the reaction HCOOH* → CHOH* + O* on Ir(111) precovered with 3.1 acac per nm² (1.61 nm² cell, acac: acetylacetonate) was studied in RPBE//rev-vdW-DF2 (remark: the layer rearranges into a lower form than its reference; the layer has a lower arrangement that the search missed; counts from the reactant's rearranged layer; the top may be too high, as its layer is in a higher form than the reactant's; the search may have missed a lower arrangement of the layer), where its transition-state energy relative to the adsorbed reactant equals 3.08 eV and its reverse barrier referenced to the products adsorbed separately equals 0.79 eV.
the reaction Ru(CH2CHCHCH2)(CO)3* → Ru(CO)3* + CH2CHCHCH2* on Ru(0001) precovered with 1.9 CH2CHCHCH2 per nm² (1.59 nm² cell) was studied in optB88-vdW//rev-vdW-DF2 (remark: the same calculation in rev-vdW-DF2 missed its lab check on clean surfaces' barriers; a ligand is bound by another atom than usual), where its transition-state energy relative to the adsorbed reactant equals 0.97 eV.
CHCHCCHCHCHO* → CHCHCCHCHCO* + H* on Rh(100) was studied in RPBE//rev-vdW-DF2, where its transition-state energy relative to the adsorbed reactant equals 0.17 eV.